Formula & Symmetry & Case & Theory & Result \\
\hline
cadmium mercury zinc selenide (CdHg₂Zn₂Se₅) & R3m & +3.6% biaxial strain in (0001), no Poisson relaxation & r2SCAN & average distance from each atom to its closest neighbor 2.597 Å; min. Se–1NN distance 2.472 Å; maximum first-shell bond length around selenium 2.704 Å \\
In₂PBi & R3m & with the lattice vectors of In₂PSb & r2SCAN & average distance from each atom to its closest neighbor 2.644 Å; mean distance between the bismuth site and the 4 closest atoms 2.811 Å \\
Au4Al3 & I4/mmm & +3.6% shear strain between [110] and [001] & r2SCAN & average distance from each atom to its closest neighbor 2.609 Å; min. Al–1NN distance 2.588 Å; maximum first-shell bond length around aluminum 3.000 Å \\
lutetium tantalum oxide (LuTaO₄) & Cmc2₁ & with the lattice vectors of LaTaO₄ & r2SCAN & average distance from each atom to its closest neighbor 2.002 Å; mean distance between the lutetium site and the 9 closest atoms 2.603 Å \\
yttrium scandium indium nitride (YScIn₂N₄) & I-4m2 & +4.5% biaxial strain in (001), no Poisson relaxation & r2SCAN & average distance from each atom to its closest neighbor 2.282 Å; min. N–1NN distance 2.249 Å; maximum first-shell bond length around nitrogen 2.474 Å \\
Cd2Zn2Se3Te & Pm & +6.75% shear strain between [001] and [010] & HSE06 & average distance from each atom to its closest neighbor 2.535 Å; min. Zn–1NN distance 2.466 Å; maximum first-shell bond length around zinc 2.691 Å \\
ordered RhCd₀.₅Hg₁.₅ & Cmmm & uniaxial strain ∥ [010]: +3%, transverse dimensions constant & r2SCAN & average distance from each atom to its closest neighbor 2.854 Å; min. Cd–1NN distance 2.897 Å; maximum first-shell bond length around cadmium 3.074 Å \\
GeTiO₄ & Cmmm & with the lattice vectors of GeSiO₄ & r2SCAN & average distance from each atom to its closest neighbor 1.817 Å; mean distance between the titanium site and the 6 closest atoms 1.864 Å \\
Mg3HgS4 & Cmmm & +5.4% shear strain between [100] and [010] & HSE06 & average distance from each atom to its closest neighbor 2.614 Å; min. Mg–1NN distance 2.586 Å; maximum first-shell bond length around magnesium 2.675 Å \\
Mo₅PtAl₂ intermetallic & P-4m2 & with the lattice vectors of Mo₅CuAl₂ & r2SCAN & average distance from each atom to its closest neighbor 2.520 Å; mean distance between the platinum site and the 14 closest atoms 2.863 Å \\
phenacite-type Ge₃N₄ & - & under +2.4% shear between [1-100] and [11-20] & r2SCAN & average distance from each atom to its closest neighbor 1.834 Å; min. Ge–1NN distance 1.830 Å; maximum first-shell bond length around germanium 1.849 Å \\
In₂H₂IBr₃ & P3m1 & with the lattice vectors of Sc₂H₂IBr₃ & r2SCAN+D3(BJ) & average distance from each atom to its closest neighbor 2.510 Å; mean distance between the indium site and the 3 closest atoms 2.105 Å \\
RaInO₆I & P312 & with the lattice vectors of RaAlO₆I & r2SCAN & average distance from each atom to its closest neighbor 1.972 Å; mean distance between the indium site and the 6 closest atoms 2.085 Å \\
LaCoRh & Imma & on the lattice of LaIrRh & r2SCAN & average distance from each atom to its closest neighbor 2.865 Å; mean distance between the cobalt site and the 6 closest atoms 2.712 Å \\
ZrTi2N & Cmmm & on the lattice of ZrTi2O & r2SCAN & average distance from each atom to its closest neighbor 2.109 Å; mean distance between the nitrogen site and the 6 closest atoms 2.134 Å \\
indium aluminum nitride (InAl₂N₃) & P-3m1 & uniaxial strain ∥ [1-100]: +3%, transverse dimensions constant & r2SCAN & average distance from each atom to its closest neighbor 2.103 Å; min. N–1NN distance 2.063 Å; maximum first-shell bond length around nitrogen 2.288 Å \\
indium vanadium selenide (InVSe₂) & P-6m2 & under +0.75% shear between [0001] and [1-100] & r2SCAN & average distance from each atom to its closest neighbor 2.594 Å; min. Se–1NN distance 2.469 Å; maximum first-shell bond length around selenium 2.470 Å \\
ScZr₄Cd intermetallic & Cmmm & with the lattice vectors of ScZr₄In & PBEsol & average distance from each atom to its closest neighbor 3.060 Å; mean distance between the cadmium site and the 12 closest atoms 3.166 Å \\
zinc-blende BeS & F-43m & +1.5% biaxial strain in (110), no Poisson relaxation & r2SCAN & average distance from each atom to its closest neighbor 2.124 Å; min. S–1NN distance 2.124 Å; maximum first-shell bond length around sulfur 2.138 Å \\
lead tin mercury selenide (Pb₂Sn₂HgSe₅) & Cm & with the lattice vectors of Pb₂Sn₂HgS₅ & r2SCAN & average distance from each atom to its closest neighbor 2.725 Å; average first-shell bond length around the Se site 2.932 Å \\
beryllium zinc telluride (BeZnTe₂) & Pmn2₁ & uniaxial strain ∥ [001]: +2.4%, transverse dimensions constant & r2SCAN & average distance from each atom to its closest neighbor 2.512 Å; min. Be–1NN distance 2.464 Å; maximum first-shell bond length around beryllium 2.516 Å \\
radium strontium selenide (Ra₃SrSe₄) & Cmmm & with the lattice vectors of Ra₃SrS₄ & r2SCAN & average distance from each atom to its closest neighbor 3.193 Å; mean distance between the selenium site and the 6 closest atoms 3.245 Å \\
SnSi₅C₆ & P3m1 & -2.4% biaxial strain in (0001), no Poisson relaxation & r2SCAN & average distance from each atom to its closest neighbor 1.880 Å; min. Sn–1NN distance 2.025 Å; maximum first-shell bond length around tin 2.181 Å \\
RhIn₂ intermetallic & Fm-3m & with the lattice vectors of AuIn₂ & r2SCAN & average distance from each atom to its closest neighbor 2.843 Å; mean distance between the rhodium site and the 8 closest atoms 2.843 Å \\
molybdenum phosphide (MoP) & P-6m2 & uniaxial strain ∥ [1-100]: +2.4%, transverse dimensions constant & r2SCAN & average distance from each atom to its closest neighbor 2.466 Å; min. P–1NN distance 2.466 Å; maximum first-shell bond length around phosphorus 2.479 Å \\
In₂NSb & P3m1 & with the lattice vectors of In₂NAs & r2SCAN & average distance from each atom to its closest neighbor 2.318 Å; mean distance between the antimony site and the 4 closest atoms 2.666 Å \\
strontium thorium bromide (SrThBr₆) & R-3 & +2% biaxial strain in (0001), no Poisson relaxation & r2SCAN & average distance from each atom to its closest neighbor 2.881 Å; min. Th–1NN distance 2.853 Å; maximum first-shell bond length around thorium 2.853 Å \\
zinc-blende GaSb & F-43m & +1.2% shear strain between [001] and [110] & r2SCAN & average distance from each atom to its closest neighbor 2.648 Å; min. Sb–1NN distance 2.648 Å; maximum first-shell bond length around antimony 2.662 Å \\
cobalt nickel silicide (Co₃NiSi₈) & Pm-3m & +4.5% biaxial strain in (110), no Poisson relaxation & r2SCAN & average distance from each atom to its closest neighbor 2.358 Å; min. Co–1NN distance 2.354 Å; maximum first-shell bond length around cobalt 2.380 Å \\
Ga₃PAsSb & Cm & with the lattice vectors of In₃PAsSb & r2SCAN & average distance from each atom to its closest neighbor 2.600 Å; mean distance between the gallium site and the 4 closest atoms 2.683 Å \\
Pb2GeSiO8 & C2/m & on the lattice of Sn2GeSiO8 & r2SCAN & average distance from each atom to its closest neighbor 1.832 Å; mean distance between the lead site and the 6 closest atoms 2.091 Å \\
bismuth selenide (Bi₄Se₃) & R-3m & with the lattice vectors of Bi₄Te₃ & PBEsol & average distance from each atom to its closest neighbor 3.003 Å; average first-shell bond length around the Se site 3.043 Å \\